Computed values

Formula  Symmetry  Case  Functional  Remark  Result
Sc4SbTe4  C2/m  -3% uniaxial strain along [001], other dimensions held  N12  -  density of states N(E) averaged over approximately EF ± 0.2 eV 0.313 states/eV per atom; energy relative to the unstrained structure 6.386 meV atom⁻¹; uniaxial normal stress (compression negative) -2.562 GPa
BaY2Se3  P-3m1, No. 164  -  r2SCAN  -  density of states N(E) averaged over approximately EF ± 0.2 eV 0.417 states/eV per atom; Hill shear modulus 34.33 GPa; VRH-averaged elastic modulus E 87.62 GPa; single-crystal elastic constant C11 106.0 GPa; single-crystal elastic constant C12 33.63 GPa; single-crystal elastic constant C13 52.19 GPa
TiCoGe  P-62m  +3.6% biaxial strain in the (0001) plane  PBEsol+SOC  doubtful: the average over energy may be far from the value at the Fermi level itself, and can even change the other way  density of states N(E) averaged over approximately EF ± 0.2 eV 0.892 states/eV per atom
Na2SnSTe2  P3m1  -  LDA  doubtful  density of states N(E) averaged over approximately EF ± 0.2 eV 0.511 states/eV per atom
VAg  P4/nmm  on the lattice of TiAg  HSE06  -  density of states N(E) averaged over approximately EF ± 0.2 eV 0.440 states/eV per atom; spin polarization near the Fermi level 52.33 %; maximum atom-resolved spin moment 1.121 μB
ZrTi2PtO  I4/mcm, No. 140  -  LAK  -  density of states N(E) averaged over approximately EF ± 0.2 eV 0.685 states/eV per atom
HgInSe  P-6m2, No. 187  cell parameters taken from HgAlSe  PBEsol  -  density of states N(E) averaged over approximately EF ± 0.2 eV 0.278 states/eV per atom
ScV5  Cmmm  on the lattice of ScMo5  MVS  -  density of states N(E) averaged over approximately EF ± 0.2 eV 1.516 states/eV per atom